Simulation summary

* In2Al6P5As3 (P3m1), neutral In vacancy (next to 4 P), 64-atom cell: MS1 (remark: doubtful) calculated widest band gap in the vicinity of the Fermi level 1.064 eV
* NbVFe2 (P4/mmm, no. 123), neutral niobium monovacancy (v_Nb), supercell size: 32 atoms: PBEsol+DMFT max. long-lived d moment (PM state) 0.973 Bohr magnetons, maximum instantaneous local moment of a d shell 1.970 Bohr magnetons
* Mg4Sc5Ni (P4/mmm): DFT-PBEsol density of states within about 0.4 eV of the Fermi energy 1.032 states/eV per atom
* Fe2Al (100) (I4/mmm, no. 139), film 7.2 angstroms in thickness: DFT-PBEsol density of states within about 0.2 eV of the Fermi energy 0.786 states/eV per atom, DOS spin polarization near EF -23.87 %, maximum site-projected spin moment 2.683 Bohr magnetons